Calculated properties

| compound | space group | theory | remark | mixing enthalpy with respect to C2/m PtSiS₃ and C2/m PtSiO₃ [meV atom⁻¹] |
|---|---|---|---|---|
| Pt2Si2S3O3 | Cm | DFT-LDA | doubtful: it includes the strain energy of another functional's geometry | -1.352 |
| Pt₂Si₂S₅O | Cm, #8 | DFT-LDA | doubtful: it includes the strain energy of another functional's geometry | -16.28 |